DFT results

[rev-vdW-DF2] the reaction PF2* → PF* + F* on Ni/Si-terminated NiSi(010) (axes b < a < c): P-F distance in the transition state (breaking bond) = 1.77 Å, magnitude of the transition state's imaginary frequency (rigid slab) = 111 cm-1, net Bader charge on the adsorbate in the transition state = -0.69 e, zero-point correction to the forward barrier = -0.02 eV
[rev-vdW-DF2] PF2* dissociation to PF* + F* at the (111) surface of iridium: P-F distance in the transition state (breaking bond) = 2.11 Å, magnitude of the transition state's imaginary frequency (rigid slab) = 246 cm-1, net Bader charge on the adsorbate in the transition state = -0.16 e, zero-point correction to the forward barrier = -0.04 eV
[rev-vdW-DF2] PF2* dissociation to PF* + F* at the (0001) surface of cobalt: P-F distance in the transition state (breaking bond) = 2.19 Å, magnitude of the transition state's imaginary frequency (rigid slab) = 208 cm-1, net Bader charge on the adsorbate in the transition state = -0.56 e, zero-point correction to the forward barrier = -0.04 eV
[rev-vdW-DF2] the reaction PF2* → PF* + F* on Si-terminated hexagonal MoSi2(10-11) (remark: the surface itself rearranges): P-F distance in the transition state (breaking bond) = 1.91 Å, magnitude of the transition state's imaginary frequency (rigid slab) = 241 cm-1, net Bader charge on the adsorbate in the transition state = -0.92 e, zero-point correction to the forward barrier = -0.04 eV